First-principles data

We ran GGA-PBEsol on NaAgTe in P6₃/mmc, no. 194 and found that its volume per atom is 25.6 A^3/atom.
We ran SevenNet-0 (machine-learned potential) on Cu₂ZnGeTeS₃ in Cm, no. 8 and found that its volume per atom is 21.1 A^3/atom.
We ran r2SCAN-L on Mg₃Sc₂Ru in P4/mmm, no. 123 and found that its volume per atom is 20.6 A^3/atom.
When Ta₂RuV₂N₅ in P3m1, no. 156 is calculated with r²SCAN, the volume per atom is 9.8 A^3/atom.